{"formula": "Mn1 O6 Pd3", "sg": "Cmmm, no. 65", "xc": "r²SCAN with spin–orbit coupling", "orbital moments (spins along a, Mn) [μB]": -0.003, "orbital moments (spins along b, Mn) [μB]": -0.001}
{"formula": "Cu1 Mn1 Ni2", "sg": "I4/mmm, no. 139", "xc": "r²SCAN with spin–orbit coupling", "orbital moments (spins along c, Mn) [μB]": 0.012, "orbital moments (spins along a, Mn) [μB]": 0.017, "orbital moments (spins along a, Ni) [μB]": 0.028}
{"formula": "Au1 Co1 Rh2 Sc4", "sg": "R3̄m, no. 166", "xc": "r²SCAN with spin–orbit coupling", "orbital moments (spins along c, Rh) [μB]": 0.016, "orbital moments (spins along a, Rh) [μB]": 0.016}
{"formula": "CrRh4Ir", "sg": "Cmmm", "xc": "r²SCAN with spin–orbit coupling", "orbital moments (spins along b, Ir) [μB]": 0.097, "orbital moments (spins along a, Cr) [μB]": 0.019, "orbital moments (spins along a, Ir) [μB]": 0.055}
{"formula": "Co1 Ir1 V2", "sg": "P4/mmm, no. 123", "xc": "r²SCAN with spin–orbit coupling", "orbital moments (spins along c, Ir) [μB]": 0.023, "orbital moments (spins along a, Ir) [μB]": 0.014}
{"formula": "ScFe6Sn6", "sg": "P6/mmm", "xc": "r²SCAN with spin–orbit coupling", "orbital moments (spins along c, Fe) [μB]": 0.075, "orbital moments (spins along a, Fe) [μB]": 0.074}
{"formula": "Ni1 Pt12 Rh3", "sg": "P4/mmm, no. 123", "xc": "r²SCAN with spin–orbit coupling", "orbital moments (spins along c, Ni) [μB]": 0.025, "orbital moments (spins along [110], Ni) [μB]": -0.013}
{"formula": "Mg2 Mo1 Ni9", "sg": "R3m, no. 160", "xc": "r²SCAN with spin–orbit coupling", "orbital moments (spins along c, Mo) [μB]": 0.003, "orbital moments (spins along a, Mo) [μB]": 0.000}